formula & symmetry & functional & remark & excess enthalpy over a mechanical mixture of C2/m Mo6C5 and C2/m Ta6C5 [meV/atom] \\
\hline
C5MoTa5 & P1 & HSE06 & doubtful: it includes the strain energy of another functional's geometry & -12.30 \\